Calculated properties

| formula | space group | theory | average volume per atom [Å³/atom] |
|---|---|---|---|
| tetragonal Sr<sub>2</sub>Cu<sub>4</sub>GeSb<sub>3</sub> | P-4m2 | r2SCAN | 21.4 |
| tetragonal MgZn<sub>2</sub>Al intermetallic | P4/mmm | r2SCAN | 16.2 |
| triclinic CuAg<sub>2</sub>Zn<sub>4</sub> intermetallic | P1 | r2SCAN | 14.6 |
| rhombohedral ordered Hf<sub>0.75</sub>Zr<sub>0.25</sub>Co | R-3m | r2SCAN | 16.1 |